Calculated properties

| crystal | symmetry | system | functional | remark | result | experimental value |
|---|---|---|---|---|---|---|
| orthorhombic ordered Hf0.5Ti0.5Si2 | Amm2, no. 38 | - | PET-OMAD-S (machine-learned potential) | without LO-TO splitting | top zone-centre optical mode 446 cm-1 | - |
| WTiO4 | I-4m2 | (100) surface, 7.8 Å film | LDA | - | average nearest-neighbor distance 1.881 Å; slab thickness d between the centres of the outermost atoms 6.657 Å; shortest interatomic distance d_min 1.782 Å | - |
| rutile TiO2 | P42/mnm | (100) surface, 6.9 Å film | MACE-MPA-0+D3(BJ) (machine-learned potential) | - | surface energy σ 1.1 J/m2 | TiO2 (rutile, P42/mnm): mean surface energy = 2.2 J/m² (calorimetry) |
| cubic CaCo2S4 | Fd-3m, no. 227 | - | SCAN | - | CBM effective mass 0.61 mₑ | - |
| monoclinic ZrO2 | P21/c, no. 14 | substitutional Cl on the O site (4-fold site), 1/16 substitution | PBEsol | doubtful: it includes the strain energy of another functional's geometry | energy of substitution 5.1 eV | - |
| orthorhombic CaMgF4 | Cmmm, no. 65 | (010) face, slab thickness = 3.6 Å | LAK | - | VBM depth below vacuum 7.3 eV | - |
| orthorhombic ordered W0.5Mo0.5Si2 | Cmmm, no. 65 | - | PET-OMat-S (machine-learned potential) | - | softest optical mode frequency at q = 0 (negative if unstable) 182.2 cm-1 | - |
| triclinic ordered Mg0.5Zn0.25Cd0.25Cl2 | P-1, no. 2 | - | LDA | - | bulk modulus B 29 GPa | - |
| monoclinic MoSTe | Cm, no. 8 | neutral S vacancy (site 2 of 3), 27 atoms/cell | rVV10 | - | average nearest-neighbor outward relaxation at the defect site -0.002 Å; maximum change in position of a host atom 0.074 Å | - |
| monoclinic TaNbO5 | Pm, no. 6 | substitutional Ru on the Ta site, at a (001) biaxial strain of +2.4% (ordered structure's axes), site fraction 1/4 | PBEsol | doubtful | total spin magnetic moment of the cell 0.111 μB; maximum spin magnetic moment on a single atom 0.045 μB | - |
| monoclinic InGa2As3 | Pm, no. 6 | neutral As-on-Ga antisite defect (site 1 of 4), pure-element reservoirs, 24-atom supercell | SevenNet-0 (machine-learned potential) | - | defect formation enthalpy ΔH_f 1.2 eV | - |
| rhombohedral Bi2Se3 | R-3m | sheet, 2 layers | r2SCAN+D3(BJ) | - | cleavage energy 0.3 J/m2 | - |
| rhombohedral BiSbTe2Se | R3m, no. 160 | free-standing 2D crystal, number of layers: 3 | PBE+D3(BJ) | - | cleavage energy 0.5 J/m2 | - |
| trigonal ordered W0.5Mo0.5Al5 | P312, no. 149 | substitutional Zn on the Al site (site 4 of 5), 1/30 substitution | PBEsol | - | mean density of states in a window of roughly ±0.4 eV centred on E_F 0.199 states/eV per atom | - |
| rhombohedral ordered InGa0.5Al0.5S3 | R3, no. 146 | - | r2SCAN | - | V/N 20 Å^3/atom | - |
| rhombohedral ZnGePAs | R3m, no. 160 | (11-20) face, slab thickness = 5.9 Å | PBEsol | - | average nearest-neighbor distance 2.320 Å; slab thickness d between the centres of the outermost atoms 4.408 Å; shortest interatomic distance d_min 2.240 Å | - |